PET-OMAD-S (machine-learned potential) gives SrAgIn (Imm2) (-2.25% biaxial strain in the (001) plane, other dimensions held) (remark: without LO-TO splitting) a highest phonon wavenumber at q = 0 (without LO–TO splitting) of 150 1/cm.
r2SCAN+rVV10 gives ZnYAl4 (#71) (remark: doubtful: it includes the strain energy of another functional's geometry) an E_f of -0.20 eV per atom.
DFT-PBEsol gives disodium tetrachloromercurate (Na2HgCl4) (#65) an E_f of -1.35 eV per atom.
PBEsol+SOC gives Cr2MoFe (#225) (same cell size and shape as V2MoFe) a calculated band gap of 0.00 eV.